Simulation summary

| formula | space group | system | method | remark | isotropic component of the ⁹¹Zr hyperfine tensor [MHz] |
|---|---|---|---|---|---|
| monoclinic zirconium dioxide | No. 14 | N-for-O substitution adjacent to a Ta-for-Zr substitution, charge -1, spin 1/2, on the O site with 4 Zr at a mean 2.21 Å, about C1 symmetry, nucleus: Zr with 6 O at 2.07 to 2.32 Å and 1 N at 2.19 Å, 3.26 Å from the atom with the most spin | PBEsol on HSE06 geometries | hardly checked against measurements for such a metal; the isotropic part is numerically unsure by about 3 MHz; the isotropic part lacks core polarization | 13.3 |
| HZO | No. 7 | C-for-O substitution adjacent to a Ti-for-Hf substitution, polar orthorhombic phase, Hf and Zr in alternate (001) planes, charge -1, spin 1/2, on the O site with 2 Hf and 1 Zr at a mean 2.11 Å, about C1 symmetry, nucleus: Zr with 6 O at 2.03 to 2.32 Å and 1 C at 2.27 Å, 2.27 Å from the atom with the most spin | r2SCAN on HSE06 geometries | hardly checked against measurements for such a metal; this charge is never the stable one; the isotropic part is numerically unsure by about 3 MHz; the isotropic part lacks core polarization; in a test radical the isotropic part was over 25% off the all-electron value | 1.35 |